Calculated properties

[r2SCAN+rVV10] a single Ni adatom at a close-packed step of Pt(100): relative energy of the lower-edge step site (terrace = 0) = -0.219 eV
[a mean-field microkinetic model on r2SCAN+rVV10//rev-vdW-DF2 (worse than guessing on published processes)] thermal ALD recipe for Mo on Mo(321) that doses Mo(CH2CHCH2)Cp(CO)2, O3 and H2 in that order, doses: 10 Pa for 2 s then 100 Pa for 10 s then 100 Pa for 10 s, with 5 s purges (remark: this model missed its lab check; every site acts as a step edge in the model; the precursor already loosens a ligand as it lands; the model has no sink for the precursor's carbon, so any that stays limits growth; saturation is unsure, as dense layers rebuild the surface; self-limited growth, with solid MoO2 favoured): net Mo atom uptake per ALD cycle at 200 °C = 3.1 atoms/nm², net Mo atom uptake per ALD cycle at 300 °C = 2.4 atoms/nm²
[HSE] hexagonal La2O3, hafnium-on-lanthanum substitution neighboring a zirconium-on-lanthanum substitution, charge +1, spin 1/2, about Cs symmetry, nucleus: Zr with 5 O at 2.05 to 2.16 Å, part of the defect and with the most spin (remark: this charge is never the stable one): site spin magnetisation (Voronoi-cell integration) = 0.184 electrons, l = 0 projected spin population in the atom's PAW sphere = 0.012 electrons, Np↑ − Np↓ in the atom's PAW sphere = 0.003 electrons, d-projected spin magnetization within the atom's PAW sphere = 0.086 electrons, f-orbital spin population in the atom's PAW sphere = 0.001 electrons
[rev-vdW-DF2] MoI4 adsorbed on silicon-terminated Mo3Si(110) after deposition of 8.9 at./nm² of silicon, slab cell with a surface area of 1.35 nm² (remark: this method missed its lab check on clean surfaces; it may split as it lands): E_ads − E_ads(clean surface), positive if weaker = 1.19 eV
[r2SCAN+rVV10] bare GaN(10-10), band of the antisymmetric Ga-N stretch of NH bonded to three Ga (2 modes per cell) at the reacting site after the step H2O(g) → OH* + H* (at two bonded surface atoms (bare Ga and bare N)), 1.3 nm² per periodic cell (remark: not checked against measurements; the product may have lower forms; less sure, as it couples to atoms that were held): IR intensity per cell from the dynamic dipole normal to the surface = 0.6 km/mol
[r2SCAN molecular dynamics] initially clean Cu(111) with 1.5 N atoms added per nm², recoil ejection of N from the surface, N knocked outward at 0° to the surface normal, no atom higher, 3 N-Cu bonds to the substrate, 0.66 nm² supercell at 0 K (remark: not checked against measurements): outward E_kin of N after escape (estimate for 3.786 eV recoil) = 0.08 eV, outward E_kin of N after escape (estimate for 5.242 eV recoil) = 1.62 eV
[HSE] cristobalite-like GeSe2 [I-42d], Mn on Ge's site, with the pure elements as reservoirs (remark: a hybrid suits this metal reservoir poorly; not checked against measurements): formation energy for EF in the middle of the band gap = -0.48 eV, most stable charge state with the Fermi level at midgap = -1 e, defect formation energy of the 0 charge state for EF at the valence band edge = 0.20 eV, defect formation energy of the -1 charge state for EF at the valence band edge = 0.75 eV, defect formation energy of the -2 charge state for EF at the valence band edge = 2.06 eV
[r²SCAN] 4H-CSi, arsenic-on-silicon substitution neighboring a magnesium-on-silicon substitution, lowest-energy configuration for each charge state (remark: its two charges lie on unlike sites or axes; not checked against measurements): charge-state transition level (+/0) referenced to the VBM = 0.20 eV, rate of change with pressure of ET − EV for the (+1/0) level = 0 meV/GPa, d[EC − ε(+1/0)]/dP = 3 meV/GPa
[RPBE//r2SCAN+rVV10] hydroxylated α-Al2O3 (0001) with a bridging OH density of 15.3 nm⁻², reaction O-H* + TiBr4 → O-TiBr3* + HBr (first ligand exchange), A_cell = 1.37 nm² (remark: r2SCAN+rVV10 missed its lab check on barriers): activation energy, taken as the largest minimum-to-saddle rise = 1.03 eV, transition state energy ETS referenced to the non-interacting reactants = 1.29 eV, ΔE‡_rev, largest minimum-to-saddle increase = 0.87 eV, effective barrier with desorption included (largest climb from any state to a later one along the reaction path) = 1.29 eV
[harmonic transition-state theory on r2SCAN+rVV10//rev-vdW-DF2] reaction (Cp)* → cyclo[CCHCHCHCH]* + H* on Mo/N-terminated β-Mo2N(001) (remark: the same calculation in rev-vdW-DF2 missed its lab check on barriers): log10 k_fwd (s⁻¹) at 200 °C = 7.5, log10 k_fwd (s⁻¹) at 300 °C = 8.5, log10 k_fwd (s⁻¹) at 400 °C = 9.2, log10 of the reverse rate constant in s⁻¹ at 300 °C, per site at unit coverages = 5.6
[PBE0-D3(BJ)/SMD//B3LYP-D4] Si–Si bond cleavage by water in the Si cluster model SiH(SiH3)2-SiH3 in the aqueous phase, 1 further explicit water, in pure water, direct path with no adduct (remark: this method missed its lab check; the change with temperature is unreliable; a structure keeps a stray imaginary mode): log10 of the per-bond transition state theory rate in s⁻¹ at 80 °C in pure H2O = -12.0, log10 of the per-bond transition state theory rate in s⁻¹ at 160 °C in pure H2O = -8.6
[RPBE//rev-vdW-DF2] splitting of CH2CH* into co-products CH2* and CH* on the (100) face of iridium: reaction barrier measured from the adsorbed reactant = 0.80 eV